First-principles data

aqueous [Fe(OH)(H₂O)₅]²⁺ ion, sextet state, octahedral geometry / B3LYP-D4/C-PCM with 12 explicit outer waters / mean Fe–OH bond distance: 1.897 Å / average Fe–Ow bond distance: 2.086 Å / ⟨nHB⟩ donated to outer-shell waters: 10.7 / average number of hydrogen bonds accepted from outer-sphere water molecules: 3.7
[Fe(OH)₂(H₂O)₄] dissolved in water, octahedral coordination, spin multiplicity 5 / B3LYP-D4/C-PCM with 12 explicit outer waters / mean Fe–OH bond distance: 2.033 Å / average Fe–Ow bond distance: 2.288 Å / ⟨nHB⟩ donated to outer-shell waters: 9.5 / average number of hydrogen bonds accepted from outer-sphere water molecules: 6